gaseous bis(acetylacetonato)platinum (Pt(acac)2), C atom (bonded to H and 2 C; one of 2 alike), isolated molecular species by PBEsol ΔSCF on r²SCAN+rVV10 geometries (remark: its lab check passed, but lacked some of these elements) => core-level C 1s binding energy (from the vacuum level, calibrated to one measured line) 289.65 eV, core-level C 1s binding-energy shift (relative to C bonded to 4 H in gaseous CH4) -1.19 eV
reaction Ru(CH2CHCH2)2(cod)* + O* → Ru(CH2CHCH2)(CH2CHCH)(cod)* + OH* on Ru(0001), cod: 1,5-cyclooctadiene by rev-vdW-DF2 (remark: a lower path, on which other bonds change too, may exist) => C-H distance in the transition state (breaking bond) 1.48 Å, H-O distance in the transition state (forming bond) 1.25 Å, magnitude of the transition state's imaginary frequency (rigid slab) 1396 cm-1, net Bader charge on the adsorbate in the transition state -0.96 e, zero-point correction to the forward barrier -0.17 eV
Mo(110) slab with a p(2×1) array of O adatoms in threefold-coordinated hollows (½ monolayer), Hf atom (in Cl3Hf; bonded to 3 Cl, and to 2 O and Mo of the surface) of the adsorbed product of the step HfCl4 → HfCl3* + Cl*, 0.89 nm⁻² coverage by r²SCAN+rVV10 (remark: the product may have lower forms) => shortest bond length Hf-Cl 2.33 Å, longest bond length Hf-Cl 2.62 Å, shortest bond length Hf-O (to the surface) 1.96 Å, longest bond length Hf-O (to the surface) 2.03 Å, bond length Hf-Mo (to the surface) 3.28 Å, height above the adsorbate-free surface's top heavy atom 1.4 Å
Si(100)-(2×1):H with one H per dimer atom, tetrakis(ethylmethylamido)hafnium adsorbed, 1.18 nm² slab cell, gas phase at 10 Pa by transition-state theory on optB88-vdW//r²SCAN+rVV10 (remark: not checked against measurements) => log10 of the equilibrium fractional coverage by the intact molecule, ignoring reactions (250 °C) -6.2
gaseous BMe3(OH2), name: aquatrimethylboron by CCSD(T)//ωB97X-D3(BJ) (remark: not checked against measurements; the ion is at best metastable) => anion vertical detachment energy (the anion is in loosely held pieces) 3.50 eV
the gas-phase dissociation SiBr(NMe2)2⁺ → SiBr(NMe2) + NMe2⁺ by ωB97M-V//ωB97X-D3(BJ) (remark: not checked against measurements; a ground state's spin is unsure; the ion is taken intact, though it has a lower isomer) => dissociation energy at 0 K 4.96 eV
the gas-phase dissociative ionization e⁻ + Se(iPr)Cl → SeCl⁺ + iPr + 2 e⁻ by B2GP-PLYP-D3(BJ)//ωB97X-D3(BJ) (remark: not checked against measurements) => thermochemical threshold energy at 0 K 11.80 eV
the aqueous oxidation of the Ga-As bond of Ga(OH)2(H2O)-AsH2 (a cluster model of GaAs) by H2O2, 3 further explicit waters, etchant at 1 mol/L, multistep oxidation by ωB97M-V/SMD//B3LYP-D4 (remark: this method missed its lab check; probably too high, as this functional overestimates saddles with a long O-O bond; includes the metal's uptake of water; the metal may hold too few waters) => electronic energy of the first transition state relative to the separated reactants (As-O forms, O-O breaks and 2 H transfers) 55.6 kJ/mol